Crystal & Space group & Case & Functional & Result \\
\hline
trigonal PdPtMnTe$_{6}$ & #149 & - & HSEsol & magnetization M 0.39 Bohr magnetons per atom \\
tetragonal Co$_{2}$Pt$_{4}$AuCu & #99 & - & r2SCAN & magnetization M 0.66 Bohr magnetons per atom \\
monoclinic Al$_{3}$BAs$_{4}$ & #8 & on the lattice of Ga3BAs4 & GFN1-xTB (tight binding) & bulk elastic modulus 51 GPa \\
orthorhombic Mg$_{2}$Zn$_{5}$O$_{7}$ & #44 & Imm2 order with 29% unlike pairs & HSE06 & atomic volume 12.0 A^3/atom \\
tetragonal RhPd$_{4}$Zn$_{5}$ & #123 & +3% uniaxial strain along [001] & PBEsol & electronic density of states near the Fermi level (within about 0.2 eV) 0.347 states/eV per atom; total energy per atom referenced to zero strain 4.551 meV atom⁻¹; uniaxial stress (tension positive) 2.108 GPa \\
triclinic C$_{14}$H$_{14}$Cl$_{2}$N$_{2}$OZn & #2 & at 1 GPa & r2SCAN+D3(BJ) & calculated energy gap 1.99 eV \\
monoclinic ordered Hf$_{0.25}$Zr$_{0.75}$Se$_{3}$ & #8 & +1.5% uniaxial strain along [010] & HSE06+D3 & longest Se bond length in the first coordination shell 2.874 Å; mean lateral strain ε$_{lat}$ -0.328 % \\
hexagonal ScInS$_{2}$ & #194 & -1% biaxial strain in the (10-10) plane & r2SCAN & electron band mass 0.40 m_0 \\
triclinic diarsenic trisulfide & #2 & - & r2SCAN+D3(BJ) & hole conductivity effective mass (directional harmonic mean) 1.330 m_0 \\
monoclinic naphthalene & #14 & at 1.5 GPa & rVV10 & electron band mass 2.78 m_0 \\
orthorhombic Li$_{3}$AuI$_{4}$ & #38 & on the lattice of Li3AgI4 & rev-vdW-DF2 & hole conductivity effective mass (directional harmonic mean) 0.695 m_0 \\
HfPt2Se5Te & P3m1 & - & rev-vdW-DF2 & electronic density of states near the Fermi level (within about 0.2 eV) 0.142 states/eV per atom \\